Computed values

EAM (force field) gives Fe2Ni5 (C2/c) (remark: without LO-TO splitting) an ω_max(Γ) of 297 cm^-1.
PET-OMAD-S+D3(BJ) (machine-learned potential) predicts that ReMoTaS6 (Cm) (remark: without LO-TO splitting) has an ω_max(Γ) of 432 cm^-1.
DFT (PBEsol) gives Ag4BaSb2 (P42/mnm) (remark: without LO-TO splitting) an ω_max(Γ) of 152 cm^-1.
DFT (PBEsol) gives CuMgNaF6 (P312) (remark: without LO-TO splitting) an ω_max(Γ) of 475 cm^-1.
PET-OMAD-S (machine-learned potential) predicts that Mg2InN (P63/mmc) (remark: without LO-TO splitting) has an ω_max(Γ) of 487 cm^-1.
MEAM (force field) predicts that Ni9W4 (R-3m) (remark: doubtful: it relaxed to a cell whose proportions differ from the given one's by over 8%; without LO-TO splitting) has an ω_max(Γ) of 1611 cm^-1.
DFT (PBEsol) predicts that Pd3Au4 (Immm) (remark: without LO-TO splitting) has an ω_max(Γ) of 188 cm^-1.
PET-OMat-S (machine-learned potential) gives NiPdCo2 (P-6m2) (remark: without LO-TO splitting) an ω_max(Γ) of 290 cm^-1.
PET-OMat-S (machine-learned potential) predicts that Pt6Fe7 (R-3m) (remark: without LO-TO splitting) has an ω_max(Γ) of 355 cm^-1.
DFT (PBEsol) gives ZnAu3Y3Mg2 (Amm2) (remark: without LO-TO splitting) an ω_max(Γ) of 265 cm^-1.
DFT (PBEsol) gives ZnHgS2 (Pmc21) (remark: without LO-TO splitting) an ω_max(Γ) of 325 cm^-1.
DFT (PBEsol) gives Pt8Co (I4/mmm) (remark: without LO-TO splitting) an ω_max(Γ) of 186 cm^-1.
MACE-MPA-0 (machine-learned potential) predicts that ZnPt5Sc2 (Pbam) (remark: without LO-TO splitting) has an ω_max(Γ) of 245 cm^-1.
DFT (PBEsol) predicts that PdCoAs6 (C2/m) (remark: without LO-TO splitting) has an ω_max(Γ) of 294 cm^-1.
SevenNet-0+D3(BJ) (machine-learned potential) gives PtSnTiS6 (R3) (remark: doubtful: it relaxed to a cell whose proportions differ from the given one's by over 8%; without LO-TO splitting) an ω_max(Γ) of 330 cm^-1.
DFT (PBEsol) predicts that NbZrNO3 (P21) (remark: without LO-TO splitting) has an ω_max(Γ) of 769 cm^-1.
DFT (PBEsol) predicts that AgCd2AlO4 (I-42m) (remark: without LO-TO splitting) has an ω_max(Γ) of 691 cm^-1.
MACE-MPA-0 (machine-learned potential) predicts that TaHf4N4 (I4/m) (remark: without LO-TO splitting) has an ω_max(Γ) of 490 cm^-1.
SevenNet-l3i5 (machine-learned potential) predicts that HfY2P3 (I4/mmm) (remark: without LO-TO splitting) has an ω_max(Γ) of 312 cm^-1.
DFT (PBEsol) gives Ni4Sc5Mg (P4/mmm) (remark: without LO-TO splitting) an ω_max(Γ) of 299 cm^-1.
DFT (PBEsol) predicts that FeZr2Si2 (C2/m) (remark: without LO-TO splitting) has an ω_max(Γ) of 453 cm^-1.
SevenNet-0 (machine-learned potential) gives Mo4V (R-3m) (remark: without LO-TO splitting) an ω_max(Γ) of 160 cm^-1.
DFT (PBEsol) predicts that GaInTe (P3m1) (remark: without LO-TO splitting) has an ω_max(Γ) of 138 cm^-1.
MACE-MPA-0 (machine-learned potential) predicts that Al2Ga3InP6 (C2) (remark: without LO-TO splitting) has an ω_max(Γ) of 417 cm^-1.